Calculated properties

VW3Se8 (Pmm2), neutral missing W atom (site 1 of 3), 24-atom cell by PBEsol -> electronic DOS in a window of about ±0.4 eV centered on the Fermi energy 0.355 states/eV per atom
LaGaAl3 (I4mm), (100)-oriented surface, 10.6 Å film by r2SCAN+rVV10+SOC -> work function Φ 3.82 eV
MgC2 (P4_2/mnm), (100)-oriented surface, 15.7 Å film by vdW-DF3-opt1 (remark: doubtful: it includes the strain energy of another functional's geometry) -> specific surface energy 1.28 J m⁻²
KCdBi (P4/nmm) by PET-OMAD-S (machine-learned potential) -> bulk modulus K 20 GPa